Calculated properties

[DFT-LDA] perovskite-phase SrZrO3 with 2 gallium substituted for zirconium and 1 oxygen vacancy for every 8 formula units, lowest-energy ordering among those sampled, stress-free, SG Amm2, pseudocubic lattice parameters ordered a ≤ b ≤ c (remark: the same calculation in r2SCAN+rVV10 missed its lab check; the cell is polar, so this may be a frozen ferroelectric's response; its symmetry isn't settled): ω_soft (E ∥ a) = 62 cm-1, soft-mode frequency ωs in the b direction = 62 cm-1, ω_soft (E ∥ c) = 99 cm-1, soft-mode share of the a-axis lattice permittivity = 0.19, b-axis soft-mode contribution normalized to the b-axis ionic dielectric constant = 0.19, c-axis soft-mode contribution normalized to the c-axis ionic dielectric constant = 0.10